gas-phase ligand exchange Ir(acac)(cod) + BH3 → IrH(cod) + BH2OC(CH3)(CHC(CH3)(O)), acac: acetylacetonate, cod: 1,5-cyclooctadiene
functional: transition-state theory with Eckart tunneling on ωB97M-V//ωB97X-D3(BJ)
remark: not checked against measurements; overstated, as the saddle lies below the reactants; the pair may be trapped as a complex
log10 of the reaction probability per collision (100 °C, high-pressure limit): -1.1
log10 of the reaction probability per collision (200 °C, high-pressure limit): -0.8
log10 of the reaction probability per collision (300 °C, high-pressure limit): -1.2
log10 of the reaction probability per collision (400 °C, high-pressure limit): -1.6

monoclinic hafnium dioxide (No. 14), Ta_Hf, charge -1, spin 1, about C1 symmetry, nucleus: Ta with 7 O at 2.10 to 2.26 Å, part of the defect and with the most spin
functional: DD-PBE0 on HSE06 geometries
remark: transition-metal guests' couplings missed their lab check; much of the isotropic part may be the PAW potential's error; the PAW potential made test molecules' isotropic parts too large; the orbital term is left out, and may be large; the isotropic part lacks core polarization
isotropic ¹⁸¹Ta hyperfine coupling a: -495 MHz

wurtzite GaN (P63mc), Rh on Ga's site, charge +2, no free-carrier scattering, 1e20 defects/cm³
functional: HSE06 (partly with r2SCAN force constants) + T-matrix and Boltzmann transport
remark: the same calculation in r2SCAN missed its lab check on dopants that give free carriers; from a small supercell, whose images affect the defect strongly
mean phonon-defect scattering rate from the mass change alone (1 THz): 0.010 ns⁻¹
mean phonon-defect scattering rate from the mass change alone (1.5 THz): 0.056 ns⁻¹
mean phonon-defect scattering rate from the mass change alone (2 THz): 0.20 ns⁻¹
mean phonon-defect scattering rate from the mass change alone (3 THz): 1.6 ns⁻¹
mean phonon-defect scattering rate from the mass change alone (4 THz): 14 ns⁻¹
mean phonon-defect scattering rate from the mass change alone (6 THz): 15 ns⁻¹

Si-O bond-breaking step in wet etching of low-k SiCOH (modeled by the Si(OSiH3)2(CH3)-OSiH3 cluster) by HF in water, 3 additional explicit water molecules, 1 M etchant, associative mechanism
functional: ωB97M-V/SMD//B3LYP-D4
remark: this method missed its lab check
Gibbs energy barrier at 25 °C (largest rise from the reactants or any minimum reached first): 71.4 kJ/mol
log10 of the Eyring rate per bond in s⁻¹ (25 °C, 1 mol/L of etchant): 0.3
log10 of the second-order Eyring rate constant per bond in L mol⁻¹ s⁻¹ (25 °C, dilute limit): 0.3

amorphous Al2O3 with 7.2 OH per nm², C atom (bonded to 3 H and N; one of 4 alike) of intact adsorbed SiMe2(NMe2)2, coverage 0.90 per nm²
functional: HSE06 ΔSCF on r2SCAN+rVV10 geometries
remark: not checked against measurements; one small patch, and a learned potential made the glass; the surface is metastable, as it has a lower form
core-level C 1s binding-energy shift (relative to C bonded to 3 H and N in gaseous SiMe2(NMe2)2): 0.27 eV

gas-phase reaction Al(CH3CH(CH2)CH3)Cl2 → AlHCl2 + CH3C(CH2)CH3
functional: ωB97M-V//PBE0-D3(BJ)
remark: this method missed its lab check
reaction enthalpy at 298 K: 114.5 kJ/mol

clean RuAl(110) slab, reacted (benzene)(1,3-cyclohexadiene)ruthenium (split into C12H13Ru (on Al and Ru) and H (on Ru)), adsorbed at a surface density of 1.00 × 10¹⁴ per cm²
functional: r2SCAN on r2SCAN+rVV10 geometries
remark: other products may be lower
work function with the adsorbate: 3.50 eV

aqueous-phase scission of the Si-O linkage by HF2⁻ in the Si(OSiH3)(CH3)2-OSiH3 cluster representing an organosilicate low-κ dielectric, 3 additional explicit water molecules, 1 M etchant, associative mechanism
functional: ωB97M-V/SMD//B3LYP-D4
remark: this method missed its lab check
Gibbs energy of the reactant complex relative to the separated reactants (25 °C): 32.3 kJ/mol
Gibbs energy of the first transition state relative to the separated reactants (Si-F forms, 25 °C): 79.5 kJ/mol
Gibbs energy of the intermediate relative to the separated reactants (adduct, 25 °C): 55.5 kJ/mol
Gibbs energy of the second transition state relative to the separated reactants (Si-O breaks and H transfer, 25 °C): 69.0 kJ/mol
Gibbs energy of the product complex relative to the separated reactants (25 °C): 30.5 kJ/mol